InGaZnO4 (amorphous, low density, 5.24 g/cm³), Zn atom (with a share of the trapped electrons; neighbours O at 1.92, 1.94 and 2.02 Å; nearest metal In at 2.64 Å; 1.94 Å from the defect) at an O vacancy holding one H (charge -1; as H on metal; the missing O was bonded to 1 In, 1 Ga and 1 Zn; nearest metals In at 1.5 Å, Ga at 1.7 Å, Zn at 1.9 Å, Zn at 3.4 Å and Zn at 3.4 Å) / LAK on r²SCAN geometries (remark: such values missed their lab check; a learned potential made the glass; metals trap two of the electrons, and in HSE06 such forms are almost never as stable as charge +1) / quadrupole coupling C_Q of ⁶⁷Zn 15.5 MHz / field-gradient asymmetry η 0.70